{"formula": "[Zn(C7H6N2)(OH)(H2O)2]⁺ dissolved in water", "case": "tetrahedral, singlet, ligand bound by 1 ring N, protonated at ring N; ligand, in any protonation state: benzimidazole", "xc": "B3LYP-D4/C-PCM with no outer waters", "O–H bond length for the most positively charged H [Å]": 0.972, "vibrational ZPE [kJ mol⁻¹]": 476.5, "number of atoms directly bonded to the zinc atom": 4}
{"formula": "C dangling bond (backed by three Si, a C adatom over a second-layer C) near the interface of nitrided SiO2 on the polar faces of 4H-SiC", "case": "0.5 Å into the amorphous SiO2 from interface 1, the Si face, (0001), of 4H-SiC against nitrided SiO2, total charge +1, reaction: C-H + H in a bond of the channel → bare C + H2", "xc": "HISS", "remark": "one path at one site in one model; the bonds that change differ from those named; an end point may not be fully relaxed; more than one step, with one saddle converged; the same calculation in HSE06 missed its lab check", "barrier for the forward reaction [eV]": 1.50}
{"formula": "gas-phase dissociative electron attachment e⁻ + Ti(iPr)(OMe)3 → Ti(iPr)(OMe)2 + OCH3⁻", "xc": "B2GP-PLYP-D3(BJ)//ωB97X-D3(BJ)", "remark": "not checked against measurements", "0 K thermochemical threshold energy [eV]": 3.13}
{"formula": "gas-phase reaction Ta(GeH3)Cl4 → TaCl4 + GeH3", "xc": "ωB97M(2)//PBE0-D3(BJ)", "remark": "not checked against measurements", "bond dissociation enthalpy, ΔH_298 [kJ mol⁻¹]": 180.7}
{"formula": "gas-phase reaction CrO2(NMe2)2 → CrO2H(NMe2) + MeN=CH2", "xc": "CCSD(T)//PBE0-D3(BJ)", "remark": "not checked against measurements", "one-step activation enthalpy at 298 K [kJ mol⁻¹]": 204.5}
{"formula": "clean ruthenium (0001) surface", "case": "reaction Hf(OiPr)4 → C12H27HfO4* + H* (by C-H scission; Hf(OiPr)4 = tetraisopropoxohafnium) at a full inhibitor layer of butanethiol (bound by BuSH → C4H9S* + ½ H2; 5.7 per nm²), cell footprint 1.57 nm², gas pressure set to 10 Pa", "xc": "transition-state theory on r2SCAN+rVV10", "remark": "not checked against measurements; from a constrained structure, not a true saddle; the final products' energy is unknown; the inhibitors move aside, over an unknown barrier; with estimated vibrations", "log10(r_net / s⁻¹) per site at 150 °C, competing reactions neglected": -36.4, "log10(r_net / s⁻¹) per site at 250 °C, competing reactions neglected": -30.3, "log10(r_net / s⁻¹) per site at 350 °C, competing reactions neglected": -26.2}
{"formula": "the reaction CH2OH* → CHOH* + H* on Rh(111)", "xc": "r2SCAN+rVV10//rev-vdW-DF2", "remark": "the same calculation in rev-vdW-DF2 missed its lab check; the slab's lower magnetic state isn't used", "reaction barrier measured from the adsorbed reactant [eV]": 0.31}
{"formula": "α-alumina", "sg": "No. 167", "case": "V_O-C_O pair, in the q = 0 charge state", "xc": "r2SCAN", "remark": "such values missed their lab check", "initial-state O 1s core-level binding energy shift relative to the pristine crystal for an atom 3.3 Å from the defect center [eV]": 0.25, "initial-state O 1s core-level binding energy shift relative to the pristine crystal for an atom 3.4 Å from the defect center [eV]": 0.43, "initial-state O 1s core-level binding energy shift relative to the pristine crystal for an atom 3.5 Å from the defect center [eV]": 0.19}
{"formula": "perovskite polymorph of BaSnO3", "case": "P4/mmm film in (001) orientation, strained -1% along both in-plane directions", "xc": "r2SCAN+rVV10", "remark": "not checked against measurements; functionals give different space groups", "O weight at the valence band maximum (VBM)": 0.99, "tin character of the conduction-band-edge states": 0.70, "oxygen character of the conduction-band-edge states": 0.29}
{"formula": "bixbyite indium oxide", "case": "V_O-C_O pair, charge +1, spin 1/2, about C1 symmetry, nucleus: O with 4 In at 2.12 to 2.26 Å, 2.92 Å from the atom with the most spin", "xc": "HSE06", "remark": "this charge is never the stable one", "¹⁷O A-tensor eigenvalue of smallest magnitude [MHz]": -17.5, "principal component of A(¹⁷O) with the second-largest magnitude [MHz]": -18.6, "¹⁷O A-tensor eigenvalue of largest magnitude [MHz]": -44.2, "core-polarisation term of the isotropic ¹⁷O HFCC [MHz]": 6.56}
{"formula": "gas-phase dissociative ionization e⁻ + nBuOH → CH3CH2CH2CH2O + H⁺ + 2 e⁻", "case": "parent molecule: 1-butanol", "xc": "ωB97M-V//ωB97X-D3(BJ)", "0 K thermochemical threshold energy [eV]": 17.78}
{"formula": "otherwise H-covered Si(001)-2×1", "case": "reaction CH2CH(CH3)2* → H* + CH2C(CH3)2(g) (β-hydride elimination; the group's β H atom goes to the Si atom that bore the alkyl) at the two atoms of one dimer (Si-CH2CH(CH3)2 and Si-H), 2.36 nm² cell", "xc": "transition-state theory on r2SCAN+rVV10", "remark": "not checked against measurements", "barrier-crossing rate constant at 400 °C expressed as log10(k/s⁻¹)": -7.4, "barrier-crossing rate constant at 600 °C expressed as log10(k/s⁻¹)": -2.6, "barrier-crossing rate constant at 800 °C expressed as log10(k/s⁻¹)": 0.4, "barrier-crossing rate constant at 1000 °C expressed as log10(k/s⁻¹)": 2.5}
{"formula": "amorphous HfO2 surface at a coverage of 6.7 OH per nm²", "case": "C atom (bonded to H and 2 N; C-N 1.33 to 1.34 Å) of intact adsorbed 1,2,4-triazole, adsorbed at a surface density of 0.84 × 10¹⁴ per cm²", "xc": "HSE06 ΔSCF on r2SCAN+rVV10 geometries", "remark": "its lab check passed, but had no case like this; one small patch, and a learned potential made the glass; less sure, as electrons probably drifted into a level that the hole pulls down", "binding energy E_b of the carbon 1s level with respect to the vacuum level of the surface without adsorbates (calibrated to one measured line) [eV]": 291.95}
{"formula": "alpha-quartz silica", "case": "C_O, charge 0, C1 symmetry, atom: the defect's C, with 2 Si as neighbours", "xc": "r2SCAN", "on-site force constant along the stiffest axis (all other atoms fixed) [eV/Å²]": 44.1, "intermediate principal value of the onsite force-constant tensor Φ_ii (all other atoms clamped) [eV/Å²]": 9.11, "smallest eigenvalue of the on-site force-constant matrix with all other atoms held fixed [eV/Å²]": 4.49}
{"formula": "bare Cu(111) versus hydroxylated monoclinic ZrO2(-111), with 4.5 bridging OH per nm²", "case": "initial uptake of HfCl4 after the inhibitor (dimethylamino)trimethylsilane (100 Pa; a layer with a one-molecule gap in each cell wherever it stays), precursor at 10 Pa", "xc": "transition-state theory on r2SCAN+rVV10 (no better than guessing on published processes)", "remark": "this method missed its lab check on sticking probabilities; first steps on ideal surfaces, not a film's selectivity; the limits are for a further step that takes 1 s or no time; this approach missed its lab check on selectivity", "lower bound on the orders of magnitude by which uptake is faster on Cu(111) than on ZrO2 at 150 °C": -3.0, "upper limit of the common logarithm of the uptake rate on Cu(111) divided by that on ZrO2, 150 °C": 0.0}
{"formula": "magnesium oxide", "case": "H_i-H_i pair, charge +1, spin 1/2, about D2h symmetry, nucleus: Mg with 6 O at 2.03 to 2.14 Å, 2.03 Å from the atom with the most spin, mean of 4 alike", "xc": "HSE06", "remark": "this charge is never the stable one", "²⁵Mg quadrupolar coupling constant C_Q [MHz]": -3.60, "η_Q": 0.69, "net spin within the atom's Voronoi cell [electrons]": 0.005, "s-projected spin magnetization within the atom's PAW sphere [electrons]": 0.001, "PAW-sphere p spin population of the atom [electrons]": 0.001, "atomic d spin population ρ_d (PAW sphere) [electrons]": 0.001}